In on As's site near the interface of HfO2 on In-terminated InAs(001), 1.1 Å into the InAs from interface 2, the lower cation-terminated (001) face of InAs against HfO2, at a site bonded to 4 In by HISS (remark: one site in one model; includes a wider rearrangement of the stack; not converged with the cell's size; the same calculation in HSE06 missed its lab check) → ε(+4/+2) − E_VBM, InAs 0.53 eV, ε(+2/0) − E_VBM, InAs 0.42 eV